First-principles data

crystal; space group; functional; formation enthalpy [eV/atom]
Hg8Zn3VSe12; No. 1; r²SCAN+rVV10; -0.40